Calculated properties

formula  space group  system  theory  remark  result
Hf2ZrCN2(110) surface  I4mm, no. 107  6.8 Å thin film  DFT (PBEsol)  -  E_vac − EF 2.7 eV
ordered Sn0.5Si0.5O2  Pmn21, no. 31  -  DFT (PBE)  -  E_f -2.0 eV atom⁻¹
TiSiC2(11-20) surface  P3m1, no. 156  9.7 Å thin film  DFT (PBE)  -  VBM depth below vacuum 4.2 eV
4H(b)-TaSe2  -  ultrathin sheet, 1-layer  rev-vdW-DF2  -  E_vac − EF 4.9 eV
PdNiSi2(100) surface  Pmn21, no. 31  10.2 Å thin film  DFT (PBEsol)  -  surface energy per unit area 1.8 J/m²
trigonal Se  -  neutral native Se interstitial, relative to the pure elements, supercell of 27 atoms  PBE+D3(BJ)  doubtful  formation energy 2.2 eV
Ti2MoAl  Fm-3m, no. 225  -  DFT (PBE)  -  DOS near EF (about ±0.4 eV) 0.672 states/eV per atom
cubic CdS(110) surface  F-43m, no. 216  14.6 Å thin film  Stillinger-Weber (force field)  -  surface energy per unit area 0.9 J/m²
Pb3Sn2SSe4  R3m  (11-20) surface, 4.2 Å film  DFT (r2SCAN)  -  VBM depth below vacuum 4.8 eV
ordered ZnS0.25Se0.25Te0.5  P3m1, no. 156  neutral Te vacancy (site 2 of 2), relative to the pure elements, supercell of 32 atoms  DFT (r2SCAN)  -  formation energy 3.1 eV
Y2Al3SnSi  Cm, no. 8  -  DFT (r2SCAN)  -  DOS near EF (about ±0.4 eV) 0.282 states/eV per atom
quasi-skutterudite Ca3Rh4Sn13  -  -  DFT (r2SCAN)  -  lattice parameter a 9.757 Å
ZnGe2O5  Cmcm, no. 63  -  SevenNet-l3i5 (machine-learned potential)  -  B0 166 GPa
Ti2HfCN2  P-3m1, no. 164  neutral Hf vacancy, 24 atoms/cell  optB88-vdW  -  DOS near EF (about ±0.4 eV) 0.227 states/eV per atom
CdCO3  Pnma, no. 62  -  DFT (r2SCAN)  doubtful  hole eff. mass (directional harmonic avg.) 2.834 mₑ
CoNiSi2(100) surface  P21, no. 4  13.2 Å thin film  DFT (PBEsol)  -  average nearest-neighbor distance ⟨dNN⟩ 2.263 Å; separation of the film's two opposite outermost atomic planes 12.39 Å; minimum interatomic distance 2.190 Å
TaMoCN  R3m, no. 160  C-site B, sublattice concentration 1/7  PET-MAD-S 1.6 (machine-learned potential)  -  substitution energy E_sub -0.6 eV
GeCrTe3  R-3, no. 148  ultrathin sheet, 1-layer  PBE+D3(BJ)  -  energy of cleavage 0.4 J/m²
CdZn2Te3  P3m1  -  DFT (PBE)  -  lattice parameter a 4.466 Å; c lattice constant 11.01 Å; mass density 5.467 g/cm³; average nearest-neighbor distance ⟨dNN⟩ 2.704 Å; minimum interatomic distance 2.671 Å
Zr2As3P  Pm  -  DFT-LDA  -  DOS near EF (about ±0.4 eV) 0.195 states/eV per atom
YFe2B2  I4/mmm  (100) surface, 7.2 Å film  vdW-DF-cx  -  net spin moment 0.5 Bohr magnetons per atom
GdAgS2(11-20) surface  R3m, no. 160  4.4 Å thin film  DFT (PBE)  -  net spin moment 1.8 Bohr magnetons per atom
ordered Al0.25Ga0.75N(010) surface  Cm, no. 8  6.3 Å thin film  DFT-LDA  -  E_vac − E_CBM 4.0 eV
ordered In0.75Ga0.25Sb(010) surface  Cm, no. 8  4.6 Å thin film  DFT (PBE)  -  VBM depth below vacuum 4.8 eV